| Compound | Space group | System | Theory | Remark | Result | observed |
|---|---|---|---|---|---|---|
| Os2TiSi | Fm-3m | - | r2SCAN+rVV10 | - | formation energy -0.70 eV per atom | - |
| Ta15NbW16O87Te | Cm | - | hybrid DFT (HSE06) | - | calculated band gap 2.35 eV | - |
| Rh2SnAs | P21/c | (010) surface | RPBE | - | adsorption energy of S by RPBE -0.22 eV; adsorption energy of CO by RPBE -0.99 eV; adsorption energy of S less that of CO by RPBE 0.77 eV | - |
| CaSnN₂ (calcium tin nitride) | Pna2₁ | - | the study of doping limits (r2SCAN+rVV10, against HSE06's band edges) | - | p-type doping limit above the valence-band top 1.18 eV; n-type doping limit below the conduction-band bottom -0.59 eV | - |
| Mg₄W₃TeO₁₆ | C2 | - | hybrid DFT (HSE06) | - | calculated band gap 4.59 eV | - |
| W₃Ni₂Ir₃ intermetallic | Amm2 | (1 0 0) face | DFT (r2SCAN) | - | adsorption energy of H2O by r2SCAN -0.89 eV | - |
| Mn₄GaSe₈ (manganese gallium selenide) | F4̄3m | - | DFT (r2SCAN) | - | mean linear thermal expansion at 300 K in the full quasi-harmonic approximation by r2SCAN 15.0 10⁻⁶/K; share of the positive part of the expansion at 300 K that modes with a negative Grüneisen parameter cancel, by r2SCAN 0.00 % | - |
| Sc₂Ge₂O₇ | Fd3̄m | - | DFT (r2SCAN) | - | electronic permittivity 4.41; lowest optical vibration at Γ -19 cm⁻¹; highest vibration at Γ, with the longitudinal shift 836 cm⁻¹ | - |
| orthorhombic Y₂W₃O₁₂ | Pbcn | - | r2SCAN+U | - | formation energy -2.79 eV per atom | formation enthalpy -4740 kJ/mol, or -2.89 eV/atom |
| BiScS₃ (bismuth scandium sulfide) | Pnma | (1 0 0) face, slab: large | the study of adsorption in HSE06+D4 (starting from r2SCAN+rVV10's structures) | at this coverage | adsorption energy of H by HSE06+D4 0.21 eV | - |
| Ti9Si2C8 | P63/mmc | - | DFT (r2SCAN) | - | volume 11.1 Å³ per atom | - |
| Ti2V2Mo6ZnGe3C8 | Aem2 | (001) surface, slab: large | DFT (r2SCAN) | - | adsorption energy of F by r2SCAN -1.97 eV | - |
| V₂W₇N₁₀ (vanadium tungsten nitride) | Pmm2 | - | DFT (r2SCAN) | the magnetic order is undecided | net magnetic moment 0.07 μB per atom | - |
| InAsO₄ | P2/c | - | r2SCAN+rVV10 | - | formation energy -1.61 eV per atom | InAsO4 (phase not stated): formation enthalpy -233.8 kcal/mol (298 K) |
| LuTi8O6 | P2/m | - | DFT (r2SCAN) | - | net magnetic moment 0.00 μB per atom | - |
| Na₂Zn₇Sn₂As₈ (sodium zinc tin arsenide) | P4̄m2 | - | r2SCANh | - | calculated least direct gap 0.56 eV; density 5.27 g/cm³; energy above competing phases 15 meV/atom | - |
| (0 1 1) orthorhombic IrSi surface | - | - | the study of adsorption in HSE06+D4 (starting from r2SCAN's structures) | - | adsorption energy of CO by HSE06+D4 -1.64 eV; adsorption energy of H less that of CO by HSE06+D4 0.97 eV | - |
| YCo3Ge2 | P6/mmm | - | DFT (r2SCAN) | - | formation energy -0.35 eV per atom | - |
| RbCr3O5 | P21/m | (10-1) surface | DFT (r2SCAN) | - | adsorption energy of whole H2 in r2SCAN -0.19 eV | - |
| CuBe₄BTe₆ | C222 | - | r2SCAN+rVV10 | - | volume 22.1 Å³ per atom | - |
| Sr₅LaAlHf₃Ge₂O₁₈ | P3 | - | DFT (r2SCAN) | without LO-TO splitting | highest zone-center phonon frequency 829 cm⁻¹ | - |
| Pb2GeO4 | P42/mbc | - | DFT (r2SCAN) | - | density 8.40 g/cm³; energy above competing phases 43 meV/atom; cohesive energy 4.48 eV/atom | - |
| Y2Os3BeSi4 | P-4m2 | - | DFT (r2SCAN) | - | formation energy -0.66 eV per atom | - |
| Lu₃BiS₆ (lutetium bismuth sulfide) | Ia3̄ | - | DFT (r2SCAN) | - | volume 24.9 Å³ per atom | - |
| Mn₁₃Ge₂I₂₄ | P3̄ | - | r2SCANh | - | calculated band gap 2.03 eV | - |
| Y₁₆Ni₁₅ThO₅₆ (yttrium nickel thorium oxide) | R3̄m | - | r2SCAN+U | - | net magnetic moment 0.00 μB per atom | - |
| TbNiSn intermetallic | Pnma | - | DFT (r2SCAN) | - | shear modulus 45 GPa; Young's modulus 117 GPa | - |
| Cd₇Te₆S | R3m | - | DFT (r2SCAN) | - | net magnetic moment 0.00 μB per atom | - |
| W₈ReAl₂Si₆ (tungsten rhenium aluminum silicide) | I4mm | - | DFT (r2SCAN) | - | net magnetic moment 0.00 μB per atom | - |
| HfTa₃PbB₄ (hafnium tantalum lead boride) | Immm | - | DFT (r2SCAN) | - | bulk modulus 159 GPa | - |
| FeCo₂Si₆ (iron cobalt silicide) | P3̄m1 | - | DFT (r2SCAN) | - | volume 12.6 Å³ per atom | - |
| In3AsSe3 | R3m | - | a search for surface states (r2SCAN+rVV10) | a learned potential puts a cut that couldn't be used 0.09 J/m² lower | calculated part of the gap that surface states fill 1.04 eV; calculated reach of filled surface states into the gap 1.08 eV; calculated reach of empty surface states into the gap 0.00 eV | - |